W [Im-3m], off-center C on W's site by RPBE + defect scattering theory (remark: spin-orbit coupling would change it) => residual resistivity per atomic percent in the dilute limit 12.0 μΩ cm per at.%
RuI(CO)₃ + CO⁺ product channel in the gas-phase dissociation of RuI(CO)₄⁺ by ωB97M-V//ωB97X-D3(BJ) (remark: not checked against measurements) => ΔE_diss(0 K) 7.74 eV
h-BN monolayer, free-standing, with a 21.8° tilt grain boundary of 5- and 7-membered rings with like-atom N-N bonds, and one Zn atom, at the transition state for passing through by r2SCAN+rVV10 => height relative to the layer mid-plane (negative below) -1.03 Å, Bader effective charge of Zn, positive for electron loss 1.15 e, Hirshfeld atomic spin moment, Zn 0.00 Bohr magnetons, total magnetic moment 0 Bohr magnetons, nearest-neighbour Zn–N distance 1.84 Å, nearest-neighbour Zn–B distance 2.16 Å
hafnium dioxide [P2₁/c], baddeleyite structure, axes a < b < c, β = 100°, in shear on (101) along [010], other stresses relaxed by RPBE => true shear stress τ at γ = 1.4% 1.14 GPa, true shear stress τ at γ = 3.5% 2.82 GPa, true shear stress τ at γ = 7% 5.37 GPa, true shear stress τ at γ = 10.5% 7.32 GPa, true shear stress τ at γ = 12.2% 7.97 GPa, true shear stress τ at γ = 13.3% 8.03 GPa
V–Kr pair (neutral atoms, isolated), lowest electronic state found, spin-unrestricted by scalar-relativistic ωB97M-V (remark: unlike r2SCAN's) => excess of α over β electrons at an interatomic distance of 1.4 Å 3, excess of α over β electrons at an interatomic distance of 1.5 Å 3, excess of α over β electrons at an interatomic distance of 1.6 Å 3, excess of α over β electrons at an interatomic distance of 1.8 Å 3, excess of α over β electrons at an interatomic distance of 2 Å 3, excess of α over β electrons at an interatomic distance of 2.2 Å 3
amorphous In-Ga-Zn oxide (In:Ga:Zn = 5:1:3), O atom (bonded to 4 In; 2.36 Å from the defect) at an O vacancy (charge +2; the missing O was bonded to 4 In; nearest metals In at 2.1 Å, In at 2.4 Å, In at 2.5 Å, In at 2.6 Å and Zn at 3.7 Å) by LAK on r2SCAN geometries (remark: such values missed their lab check; a learned potential made the glass) => C_Q (e²qQ/h) of ¹⁷O 2.36 MHz
gas-phase dissociation GaMe(tBu)⁺ → GaMe⁺ + tBu by ωB97M-V//ωB97X-D3(BJ) (remark: not checked against measurements) => ΔE_diss(0 K) 2.99 eV
the aqueous cleavage of the Si-Si bond of SiH2(OH)-SiH3 (a cluster model of silicon) by HF, 3 further explicit waters, etchant at 1 mol/L, an alternative to the lowest path found, associative path by LC-ωPBE-D3(BJ)/SMD//B3LYP-D4 (remark: this method missed its lab check) => Gibbs energy of activation at 25 °C taken as the largest increase from the reactants or any preceding minimum 102.6 kJ/mol
H₂Se adsorbed on the (0001) face of β-Si₃N₄ carrying 6.0 × 10¹⁴ cm⁻² NH₂ and 6.0 × 10¹⁴ cm⁻² NH, coverage 0.67 per nm², intact by r2SCAN+rVV10 (remark: at best metastable, as a reacted form is lower in r2SCAN+rVV10) => deformation energy of the substrate 0.02 eV, adsorbate contribution to the deformation energy 0.00 eV, interaction term of the adsorption energy, with adsorbate and surface in their deformed geometries -0.34 eV, E_ads,nl (nonlocal dispersion part of the adsorption energy) -0.14 eV, adsorption-induced change in zero-point energy 0.05 eV, ω_max of the adsorbate (harmonic) 2394 cm^-1
appearance of Cl⁺ from gaseous WClBr₄ under electron impact (co-products: WBr₄ + 2 e⁻) by ωB97M-V//ωB97X-D3(BJ) (remark: not checked against measurements) => thermochemical threshold at 0 K 15.53 eV
TiN(111), with a full layer of O in the places of the next N, after adsorbing 6.5 Cl per nm², 0.93 nm² cell by rev-vdW-DF2//r2SCAN+rVV10 (remark: a rebuilt layer, which a real surface needn't reach) => φ 6.39 eV, work-function difference, modified minus unmodified surface 0.58 eV
Sn adatom on free-standing 1L 1H-WS₂ with a V_W + 3V_S defect complex of adjacent sites, cut from the upper face by r2SCAN+rVV10 (remark: this method missed its lab check) => binding energy at the most stable site, relative to the free atom (positive = bound) 3.23 eV, E_TS − E_free atom for penetration through the sheet -2.36 eV, ΔE at the most stable site vs. bulk Sn 0.16 eV, transition-state energy for passing through the sheet, relative to bulk Sn 1.03 eV, ΔE_min (ref. adatom on pristine sheet) -2.22 eV, energy at the top of the pass-through path measured from the adatom state on the pristine monolayer -1.34 eV
the gas-phase dissociation SeO(OH) → Se(OH) + O by B2GP-PLYP-D3(BJ)//ωB97X-D3(BJ) (remark: not checked against measurements) => bond strength (BDE, 0 K) 4.07 eV
Mg₂Ir₅B₂As [P4/mbm], r2SCAN structure by PBEsol => ballistic conductance per unit area across the (001) plane 0.659 ×10¹⁵ S/m², ballistic conductance per unit area across the (100) plane 0.297 ×10¹⁵ S/m², ballistic conductance per unit area across the (110) plane 0.295 ×10¹⁵ S/m², ballistic conductance per unit area across the (101) plane 0.633 ×10¹⁵ S/m², ballistic conductance per unit area across the (111) plane 0.613 ×10¹⁵ S/m²
non-crystalline Si₄O₅N₂, reaction Si-N + HF → Si-F + H-N of one molecule with one Si-N bond, at one 1.62 Å bond picked for a low transition state, with the attacked Si bonded to 3 N and 1 O, and the leaving N to 2 Si at an angle of 142° to the bond by r2SCAN on r2SCAN+rVV10 geometries (remark: barely checked against measurements; a learned potential made the glass; probably about 0.2 eV too low, to judge by coupled cluster on molecules; the highest of 3 saddles; the attacked bond doesn't fully break; a higher saddle may lie on the way) => transition-state energy relative to the gas-phase molecule and pristine glass -0.10 eV, activation energy relative to the molecule's lowest-energy state next to the bond 0.33 eV
aqueous conversion of [Al(C6H4O2)2(H2O)2]⁻ (octahedral, singlet, ligand bound by 4 phenolic O) to [Al(C6H4O2)2(H2O)]⁻ (trigonal bipyramidal, singlet, ligand bound by 4 phenolic O), balanced by liquid water; ligand, in any protonation state: catecholate by ωB97M-V/SMD//B3LYP-D4 with no outer waters (remark: not checked against measurements) => standard Gibbs free energy change at 25 °C -0.4 kJ/mol